Compound  Case  Method  Remark  Soft phonon frequency for polarization along a [cm⁻¹]  Soft-mode frequency along the b axis [cm⁻¹]  Soft TO mode frequency for E ∥ c [cm⁻¹]  Soft-mode fraction of the ionic dielectric constant along a  Proportion of the ionic dielectric response along b arising from the soft phonon  Soft-mode fraction of the ionic dielectric tensor component ε_ion,cc
rutile-type TiO2  (110) film strained 25% of the way to the lattice of RuO2, space group Cmmm, the ideal rutile cell's axes a ≤ b  LDA  the same calculation in r2SCAN+rVV10 missed its lab check; functionals disagree on whether it's polar; r2SCAN+rVV10 missed a lab check of how strain shifts anatase's soft mode; undoped rutile TiO2 comes out much too soft  112  112  75  0.56  0.56  0.27
rutile-type TiO2  (100) layer lattice-matched to WO2 by in-plane strain, C2 symmetry, axes labeled as in ideal rutile  PBEsol  the same calculation in r2SCAN+rVV10 missed its lab check; r2SCAN+rVV10 missed a lab check of how strain shifts anatase's soft mode; undoped rutile TiO2 comes out much too soft  135  131  181  0.17  0.27  0.92
anatase TiO2 with 2 Ga for Ti and 2 Sb for Ti in 8 formula units  lowest arrangement found, stress-free, space group P2, the ideal anatase cell's axes a ≤ b  r2SCAN+rVV10  this method missed its lab check  275  275  179  0.32  0.32  0.18
anatase polymorph of TiO2 with 1 Sr and 2 Ta incorporated substitutionally at Ti sites for every 8 formula units  most stable configuration found, fully relaxed cell, P1 symmetry, ideal anatase axes with a ≤ b  PBEsol  the same calculation in r2SCAN+rVV10 missed its lab check; the cell is polar, so this may be a frozen ferroelectric's response  234  93  253  0.13  0.17  0.14
perovskite NdScO3  stress-free, space group Pnma, pseudocubic axes a ≤ b ≤ c  PBEsol  the same calculation in r2SCAN+rVV10 missed its lab check  147  168  168  0.52  0.28  0.28
anatase (TiO2)_8 containing 1 substitutional Zr at Ti positions  P-42m phase under 0% (001) epitaxial strain, crystallographic axes of ideal anatase chosen so that a ≤ b  LDA  the same calculation in r2SCAN+rVV10 missed its lab check; r2SCAN+rVV10 missed a lab check of how strain shifts anatase's soft mode  108  108  309  0.19  0.19  0.42
perovskite compound KTaO3  (001) epilayer with -3% biaxial strain, sp. gr. P4mm, pseudocubic a ≤ b  r2SCAN+rVV10  this method missed its lab check; functionals give different space groups; r2SCAN+rVV10 missed a lab check of how strain shifts anatase's soft mode; the soft mode is very sensitive to the pseudopotentials  181  181  278  0.39  0.39  0.81
Y-substituted SrTiO3 perovskite (2 Y replacing Ti, 1 O vacancy, 8-f.u. cell)  lowest-energy config. found, stress = 0, SG P1, pseudocubic a ≤ b ≤ c  LDA  the same calculation in r2SCAN+rVV10 missed its lab check; the cell is polar, so this may be a frozen ferroelectric's response; omits the quantum motion that keeps real SrTiO3 non-polar  212  162  166  0.10  0.14  0.10
anatase TiO2  (100) film at +3% biaxial strain, space group Imma, the ideal anatase cell's axes  PBEsol  the same calculation in r2SCAN+rVV10 missed its lab check; r2SCAN+rVV10 missed a lab check of how strain shifts anatase's soft mode  276  140  307  0.69  0.97  0.98
perovskite SrHfO3 with 2 Y substituting for Sr and 1 Sr vacancy per 8 formula units  unstressed, most stable arrangement identified, Pm space group, pseudo-cubic notation with a ≤ b ≤ c  LDA  the same calculation in r2SCAN+rVV10 missed its lab check  87  204  270  0.22  0.20  0.21
perovskite-type CaTiO3 incorporating 1 Al on the Ti sublattice and 1 H in the interstices per 8 formula units  lowest-energy config. found, stress = 0, SG P1, pseudocubic a ≤ b ≤ c  r2SCAN+rVV10  this method missed its lab check; the cell is polar, so this may be a frozen ferroelectric's response  95  77  77  0.09  0.36  0.21
anatase (TiO2)_8 containing 7 substitutional Ge at Ti positions  single SQS, zero stress, space group P-42m, ideal anatase axes with a ≤ b  r2SCAN+rVV10  this method missed its lab check  320  320  498  0.65  0.65  0.86
(Ta, N) co-substituted perovskite CaTiO3 (1 Ta on Ti sites and 1 N on O sites per 8 formula units)  lowest-energy config. found, stress = 0, SG P1, pseudocubic a ≤ b ≤ c  LDA  the same calculation in r2SCAN+rVV10 missed its lab check; functionals disagree on how polar it is; the cell is polar, so this may be a frozen ferroelectric's response  48  48  48  0.13  0.20  0.66
anatase-structured TiO2–HfO2 ordered as a (001) superlattice  3 and 1 cation planes in turn, stress-free, space group C2, the ideal anatase cell's axes a ≤ b  r2SCAN+rVV10  this method missed its lab check; functionals disagree on whether it's polar; the cell is polar, so this may be a frozen ferroelectric's response; its symmetry isn't settled  103  103  103  0.11  0.11  0.12
rutile TiO2 with 2 Ti replaced by B and 1 oxygen vacancy in a supercell of 12 formula units  most stable of the configurations tested, unstressed P1 structure, axes as in ideal rutile with a ≤ b  r2SCAN+rVV10  this method missed its lab check; the rutile cell is partly reconstructed; the rutile cell can't hold a distortion that may lower it; the cell is polar, so this may be a frozen ferroelectric's response; undoped rutile TiO2 comes out much too soft  131  90  120  0.12  0.08  0.11
perovskite compound NaTaO3  -1% biaxial strain in the (001) film plane, Pnma symmetry, axes of the pseudocubic cell with a ≤ b  PBEsol  the same calculation in r2SCAN+rVV10 missed its lab check; r2SCAN+rVV10 missed a lab check of how strain shifts anatase's soft mode; the soft mode is very sensitive to the pseudopotentials  94  94  62  0.38  0.38  0.37
Sn-substituted rutile TiO2 (1 Sn_Ti per 8-f.u. cell)  (110) layer lattice-matched to RuO2 by in-plane strain, Cm symmetry, axes labeled as in ideal rutile with a no longer than b  PBEsol  the same calculation in r2SCAN+rVV10 missed its lab check; functionals disagree on whether it's polar; the cell is polar, so this may be a frozen ferroelectric's response; r2SCAN+rVV10 missed a lab check of how strain shifts anatase's soft mode; undoped rutile TiO2 comes out much too soft  29  29  30  0.53  0.53  0.66
anatase polymorph of TiO2 with 1 La and 1 Ta incorporated substitutionally at Ti sites for every 8 formula units  most stable configuration found, fully relaxed cell, P1 symmetry, ideal anatase axes with a ≤ b  r2SCAN+rVV10  this method missed its lab check; the cell is polar, so this may be a frozen ferroelectric's response  137  97  352  0.13  0.26  0.24
rutile TiO2 with 2 Ti replaced by Al and 1 oxygen vacancy in a supercell of 16 formula units  lowest-energy configuration found, (101) film strained 50% of the way to the SnO2 lattice, space group P1, ideal rutile axes  LDA  the same calculation in r2SCAN+rVV10 missed its lab check; the rutile cell can't hold a distortion that may lower it; for one orientation of the dopants; the cell is polar, so this may be a frozen ferroelectric's response; r2SCAN+rVV10 missed a lab check of how strain shifts anatase's soft mode; undoped rutile TiO2 comes out much too soft  88  88  88  0.26  0.20  0.25
Zr-substituted rutile TiO2 (1 Zr_Ti per 8-f.u. cell)  (101) layer lattice-matched to MoO2 by in-plane strain, P1 symmetry, axes labeled as in ideal rutile  r2SCAN+rVV10  this method missed its lab check; for one orientation of the dopants; the cell is polar, so this may be a frozen ferroelectric's response; r2SCAN+rVV10 missed a lab check of how strain shifts anatase's soft mode; undoped rutile TiO2 comes out much too soft  75  49  75  0.28  0.24  0.10
rutile TiO2 codoped with 1 Ca_Ti and 2 Ta_Ti per 16 f.u.  most stable of the configurations tested, unstressed P1 structure, axes as in ideal rutile with a ≤ b  LDA  the same calculation in r2SCAN+rVV10 missed its lab check; the rutile cell can't hold a distortion that may lower it; functionals disagree on how polar it is; the cell is polar, so this may be a frozen ferroelectric's response; undoped rutile TiO2 comes out much too soft  39  39  70  0.46  0.42  0.13
coherent rutile TiO2/SnO2 multilayer with periodic (001) stacking  1 and 3 cation planes in turn, stress-free, space group Cmmm, the ideal rutile cell's axes a ≤ b  PBEsol  the same calculation in r2SCAN+rVV10 missed its lab check; undoped rutile TiO2 comes out much too soft  211  211  140  0.27  0.27  0.13
TiO2:P,N (rutile, 2 P_Ti + 2 N_O in 8 f.u.)  most stable of the configurations tested, unstressed C2 structure, axes as in ideal rutile with a ≤ b  PBEsol  the same calculation in r2SCAN+rVV10 missed its lab check; the rutile cell is partly reconstructed; undoped rutile TiO2 comes out much too soft  320  320  122  0.21  0.21  0.21
perovskite compound BaZrO3  (111) epilayer with -2% biaxial strain, sp. gr. P-1, pseudocubic a ≤ b ≤ c  LDA  the same calculation in r2SCAN+rVV10 missed its lab check; r2SCAN+rVV10 missed a lab check of how strain shifts anatase's soft mode  120  120  131  0.31  0.14  0.30